Simulation summary

- HfS2 (Pa-3): HSE06+D3 D_calc 6.643 g/cm^3, mean NN distance 2.550 Å, unit cell dimension a 6.237 Å, shortest interatomic distance involving Hf 2.550 Å [experiment: HfS2 (P-3m1): density 6.03 g/cm³]
- elpasolite ScNaCs2Cl6, under biaxial strain of -2% in the (001) plane: rSCAN (remark: doubtful: the result may have an error that comes from the set-up or the analysis) average electron effective mass 2.67 m0
- Zr3NbN (Pm-3m): r²SCAN (remark: doubtful: two programs disagree under PBEsol) E_f -0.78 eV per atom
- 1T-VS2: vdW-DF-cx electronic DOS in a window of about ±0.2 eV centered on the Fermi energy 0.737 states/eV per atom, average Fermi velocity 3.088 10⁵ m/s
- C5H4N2O3Se2 (P-1), external pressure of 6 GPa: optB86b-vdW theoretical E_g (direct) 1.957 eV
- Al3PtNi2 (P3m1), under biaxial strain of +1% in the (10-10) plane: r²SCAN electronic DOS in a window of about ±0.2 eV centered on the Fermi energy 0.467 states/eV per atom, total energy per atom referenced to zero strain 2.041 meV per atom, average in-plane stress (tensile positive) 2.552 GPa
- H-type La2Si2O7 (P-1): r²SCAN maximum first-shell Si–neighbour separation r_max 1.669 Å
- rhombohedral CuLaO3, under biaxial strain of +0.5% in the (0001) plane: PBEsol+DMFT largest paramagnetic-state d-shell local moment at long times 0.108 μB, max. instantaneous d moment 0.940 μB, quasi-particle mass in units of the bare band mass 1.317
- GaV2C MAX phase, uniaxial strain ε = +0.5% along [1-100]: GGA-PBEsol electronic DOS in a window of about ±0.2 eV centered on the Fermi energy 0.559 states/eV per atom, total energy per atom referenced to zero strain 0.263 meV per atom, uniaxial tensile stress (negative in compression) 1.520 GPa
- MnSr3N3 (Cmcm): N12 net magnetization 0.00 μB/atom
- NiAuSn8 (C222), -2% biaxial strain in the (001) plane: r²SCAN unit cell dimension a 6.315 Å, b-axis lattice constant 11.33 Å, length of lattice vector c 6.543 Å, D_calc 8.553 g/cm^3, mean NN distance 2.712 Å, smallest first-neighbour distance of tin 2.673 Å
- W3NbSSe7 (P3m1), external pressure of 4.5 GPa: TASK electronic DOS in a window of about ±0.4 eV centered on the Fermi energy 0.198 states/eV per atom
- AlNi4Y2Si3 (P-4m2): PET-OMat-S (machine-learned potential) mean atomic volume 15.2 Å³ per atom
- C8H4F2O2 (C2/c): r2SCAN+D3(BJ)-ATM (remark: doubtful: it includes the strain energy of another functional's geometry) E_f -0.36 eV per atom
- Ni2UP2 (I4/mmm), uniaxial strain ε = +1.5% along [110]: GGA-PBEsol net magnetization 0.35 μB/atom
- CuCoTa2 (I4/mmm): r2SCAN+rVV10 electronic DOS in a window of about ±0.2 eV centered on the Fermi energy 0.807 states/eV per atom
- In3Ir4Fe (P4/mmm): r²SCAN mean atomic volume 16.0 Å³ per atom
- ordered Sn2Se2.5S0.5 (C2/m): GGA-PBEsol unit cell dimension a 17.15 Å, b-axis lattice constant 3.858 Å, length of lattice vector c 8.242 Å, D_calc 5.637 g/cm^3, mean NN distance 2.733 Å, conventional-cell β 103.1 °
- Ca2CoCuO4 (Immm), Immm order with 100% unlike pairs: r²SCAN (remark: doubtful) net magnetization 0.38 μB/atom
- K4Mg4As2BiSb (I4mm): r²SCAN unit cell dimension a 6.648 Å, length of lattice vector c 16.15 Å, D_calc 3.417 g/cm^3, mean NN distance 3.051 Å
- MoTiNbS6 (P3m1), (0001) plane strained biaxially by +2%, remaining dimensions unchanged: r2SCAN+rVV10 theoretical E_gap 0.00 eV
- C6H6N2O4Se (Cc): SevenNet-0+D3(BJ) (machine-learned potential) E_f -0.17 eV per atom
- ScGeBiTe4, sheet: HSEsol theoretical E_gap 1.23 eV
- OF2 (Pnma): rev-vdW-DF2 theoretical E_g (direct) 2.329 eV
- pyrite-type SiN2, under biaxial strain of +2.4% in the (001) plane: HSE06+BSE index of refraction at 589 nm (excitons included) 2.337
- C12H12Br2Cl2AuN2 (P-1), +2.4% uniaxial strain along [100], other dimensions held: r2SCAN+rVV10 electronic DOS in a window of about ±0.4 eV centered on the Fermi energy 0.091 states/eV per atom, total energy per atom referenced to zero strain 0.414 meV per atom, uniaxial tensile stress (negative in compression) 0.432 GPa
- Al3B3Sb4As2 (P3m1), under biaxial strain of -1.6% in the (0001) plane: r²SCAN strain perpendicular to the (0001) plane 0.655 %
- CuAg2La2 (C2/m): r2SCAN+SOC (remark: doubtful: it includes the strain energy of another functional's geometry) E_f -0.24 eV per atom
- NiLa (P6_3/mmc): r²SCAN mean atomic volume 23.0 Å³ per atom
- AgW2Ta (Fm-3m): EAM (force field) mean atomic volume 16.9 Å³ per atom
- C8H6N2S6 (P2_1/c): optB88-vdW harmonic mean of the directional hole effective masses 1.067 m0
- ordered Cd0.2Zn0.8Te (R-3m): GGA-PBEsol E_f -0.18 eV per atom